Computed values

Calculations on Si5C4Ge [I-4] with rev-vdW-DF2 yield a formation energy of 0.06 eV/atom.
With vdW-DF, we obtain for the Ta-Co-Ag-Cu compound Ta4Co6AgCu [Cm] a calculated band gap of 0.00 eV.
With PBEsol, we obtain for BAlNSb [Pmc21] a formation energy of -0.19 eV/atom.
Calculations on B6N5P [R3] (-1.2% biaxial strain in the (0001) plane) with PET-OMat-S (machine-learned potential) yield an energy relative to the unstrained cell of 5.526 meV/atom and a mean in-plane stress, positive in tension of -10.92 GPa.
Calculations on zinc-blende HgS (on the lattice of CdS) with PBEsol yield a shear modulus (Hill average) of 12.90 GPa, a Young's modulus (Hill average) of 36.53 GPa, an elastic constant C11 of 81.43 GPa, an elastic constant C12 of 68.52 GPa, an elastic constant C44 of 20.43 GPa and a Poisson's ratio (Hill average) of 0.416. In the lab, unstrained HgS (cubic, F-43m) shows a C11 of 81.3 GPa and a C44 of 26.4 GPa. In the lab, unstrained HgS (β, F-43m) shows a C12 of 62.2 GPa (300 K).
Calculations on La2SSe2 [P-6m2] with HSE06@PBE yield a calculated smallest direct gap of 2.424 eV.
Calculations on Ge2SiN4 [P21/m] (-2% uniaxial strain along [100]) with PBEsol yield an energy relative to the unstrained cell of 3.442 meV/atom and a uniaxial stress, positive in tension of -4.290 GPa.
With PBE, we obtain for InGaPSb [Cm] a calculated band gap of 0.00 eV.
Calculations on Li2ZrWO6 (lithium zirconium tungsten oxide) [R3] (-1.5% biaxial strain in the (0001) plane) with PBEsol yield an energy relative to the unstrained cell of 3.681 meV/atom and a mean in-plane stress, positive in tension of -3.330 GPa.
Calculations on CaMoSe2Cl [I-4m2] (on the lattice of CaMoS2Cl) with LDA yield a mean distance to the nearest neighbour of 2.443 Å and a mean distance from the Se site to its 2 nearest neighbours of 2.309 Å.
Calculations on CaSc2ZrO6 (calcium scandium zirconium oxide) [R32] with BLYP yield a calculated band gap of 3.23 eV.
Calculations on SnGe3O8 [Cmmm] with PBE0@PBE yield a calculated band gap of 3.31 eV.